Computed values

AuGa (Pnma), crystal structure from r2SCAN, cell edges b, a, c in order of increasing length
functional: PBEsol
(ρ₀λ)_a, constant mean free path: 9.46 ×10⁻¹⁶ Ω m²
b-axis ρ₀λ figure of merit in the constant-mean-free-path approximation: 14.9 ×10⁻¹⁶ Ω m²
resistivity–mean free path product for transport along c, constant-λ approximation: 18.3 ×10⁻¹⁶ Ω m²
ρλ product (constant mean free path, from the direction-averaged conductivity): 13.2 ×10⁻¹⁶ Ω m²

HfO2 (P42/nmc), Ru on Hf's site
functional: DD-RSH-CAM
remark: this charge state isn't settled
Ru–O nearest-neighbour bond length for charge +4: 1.71 Å
ruthenium displacement from the lattice site in the +4 charge state: 0.36 Å
Ru–O nearest-neighbour bond length for charge +3: 1.85 Å
ruthenium displacement from the lattice site in the +3 charge state: 0.66 Å
Ru–O nearest-neighbour bond length for charge +2: 1.80 Å
ruthenium displacement from the lattice site in the +2 charge state: 0.26 Å

non-crystalline InGaZnO4, O atom (bonded to 1 In and 3 Zn; 2.83 Å from the defect) at an O vacancy holding two H (charge +2; as one H on metal and a hydroxyl; the missing O was bonded to 3 In; nearest metals In at 2.0 Å, In at 2.1 Å, In at 2.3 Å, Zn at 3.1 Å and In at 3.2 Å)
functional: HSE06 on r2SCAN geometries
remark: such values missed their lab check; a learned potential made the glass
¹⁷O NMR quadrupolar coupling parameter C_Q: -1.27 MHz

MoOCl bound to the silicon-terminated (10-11) face of hexagonal-phase MoSi2
functional: rev-vdW-DF2
remark: this method missed its lab check
adsorption energy E_ads (negative = bound): -5.46 eV
energy of formation from Mo(s), HCl(g), H2O(g) and H2(g): -2.01 eV

diamond-cubic Ge (Fd-3m), interstitial F next to interstitial O, in its lowest form at each charge
functional: HSE06
ΔE_f (q = -1, E_F = E_VBM) at a hydrostatic volume change ΔV/V_0 = -1.5%: 114 meV
ΔE_f (q = -1, E_F = E_VBM) at a hydrostatic volume change ΔV/V_0 = +1.5%: -111 meV
formation energy shift for q = -1 at E_F = E_V under -2% in-plane biaxial strain on (001), energetically preferred orientation: 88 meV
formation energy shift for q = -1 at E_F = E_V under +2% in-plane biaxial strain on (001), energetically preferred orientation: -384 meV
change in defect formation energy at -1% strain under uniaxial stress along [110] for charge state -1, most favorable orientation, Fermi level at the VBM: -64 meV
change in defect formation energy at +1% strain under uniaxial stress along [110] for charge state -1, most favorable orientation, Fermi level at the VBM: -133 meV

vanadium–cesium neutral-atom pair in isolation, lowest-energy state found, classical scattering from the repulsive branch, as a function of c.m. collision energy
functional: scalar-relativistic LDA
remark: not checked against measurements
σ_MT(E = 100 eV): 4.68 Å²
σ_MT(E = 300 eV): 2.87 Å²
σ_MT(E = 1000 eV): 1.49 Å²
σ_MT(E = 3000 eV): 0.772 Å²

(001)Si/SiO2 structure, Si atom (bonded to 4 O at 1.60 to 1.62 Å; 5.6 Å into the amorphous SiO2 from the interface) (the lower in binding energy of 2 such) in a stack
functional: PBEsol ΔSCF on HSE06 geometries
remark: atoms' shifts narrowly missed their lab check; one small model of the interface; the frozen core made Si's shifts 12% too large in test molecules; includes this model's interface dipole
Si 2p BE shift (reference: mean Si⁰ peak position inside the Si layer): 3.66 eV
Si 2p binding energy shift without final-state screening, measured from the average line inside the silicon: 1.26 eV
final-state part of the Si 2p CLS (vs. Si interior mean): 2.40 eV

layered hexagonal (held flat) Al0.83Sc0.17N with Lu on 16.7% of the cation sites, stress-free, one quasi-random Al32Sc8Lu8N48 cell
functional: r2SCAN+rVV10
effective coordination number of N: 4.3
average bond length of N: 2.021 Å

step Al(C2H5)* + H* ⟶ C2H6* + Al* on the mixed Al/Co-terminated CoAl(110) slab
functional: optB88-vdW//rev-vdW-DF2
remark: this method puts whole depositions too far uphill
reaction energy with each species adsorbed separately: 0.80 eV

CuAl (C2/m), randomly distributed substitutional Cu on Al sites, 6% of Al sites, equivalent to 3.0 per 100 total lattice sites
functional: PBEsol
density of states at the Fermi level: 0.22 states/(eV atom)

GaN, P_{Ga}, q = +2, w/o free-carrier scattering, directional avg.
functional: r2SCAN + T-matrix and Boltzmann transport
remark: this method missed its lab check on dopants that give free carriers; the defect's scattering is probably a little low
critical defect concentration for a 10% drop in κ_L at 300 K: 8.9e+18 cm⁻³
critical defect concentration for a 50% drop in κ_L at 300 K: 2.2e+20 cm⁻³

wurtzite ZnO (P63mc), Mo on Zn's site, in its lowest form at each charge
functional: HSE06
remark: not checked against measurements
min eig(P_ij), elastic dipole tensor, q = +3, E_F − E_VBM = 0 (positive for expansion): 11.8 eV
P_2 (principal elastic dipole components ordered P_1 ≤ P_2 ≤ P_3, positive = expansive), q = +3, E_F = E_VBM: 18.5 eV
maximum eigenvalue of the elastic dipole tensor P_ij for q = +3 and E_F = E_VBM (positive = expansive): 18.8 eV

amorphous Ga-Zn oxide (Ga:Zn = 5:1), Zn atom (neighbours O at 1.89, 1.92 and 1.97 Å; nearest metal Ga at 2.91 Å; 2.0 Å from the defect) at an O vacancy holding one H (charge 0; as H on metal; the missing O was bonded to 2 Ga and 1 Zn; nearest metals Ga at 1.8 Å, Zn at 2.0 Å, Ga at 2.2 Å, Ga at 2.6 Å and Ga at 2.8 Å)
functional: HSE06 on r2SCAN geometries
remark: a learned potential made the glass; this form is never the stable one in HSE06
s-orbital spin population in the atom's PAW sphere: 0.031 electrons
p component of the local spin magnetization in the PAW sphere: 0.035 electrons
l = 2 spin population in the atom's PAW augmentation sphere: 0.008 electrons

ZrN (Fm-3m), freestanding 0.65-nm-thick (110)-oriented thin film, 4-layer slab
functional: PBEsol + non-self-consistent spin-orbit coupling on rescaled r2SCAN geometries
remark: functionals differ widely on its moments
density of states at the Fermi level: 0.362 states/(eV atom)

(2×1) Si(100) with F on every dimer atom, one each, etch step (*Ge)SiF3 + *Ge-F → *Ge + *Ge + SiF4(g) (SiF4 leaving, with a neighbour's F; once the site has reacted with 2 F2; Ge in place of two of the site's Si neighbours), A = 1.18 nm² per surface cell
functional: transition-state theory on r2SCAN+rVV10
remark: this method missed its lab check on barriers
log10(k/s⁻¹) for barrier crossing at 25 °C: 2.6
log10(k/s⁻¹) for barrier crossing at 250 °C: 7.0
log10(k/s⁻¹) for barrier crossing at 600 °C: 9.4

wurtzite-type AlN with boron substituted on 8.33% of the cation sites, single-domain (0001) epitaxial film, +3% biaxial strain, alloy modeled by one Al44B4N48 SQS
functional: r2SCAN+rVV10
remark: not checked against measurements
elastic stiffness C11: 360 GPa
elastic stiffness C12: 101 GPa
elastic stiffness C13: 110 GPa
elastic stiffness C33: 307 GPa
elastic stiffness C44: 135 GPa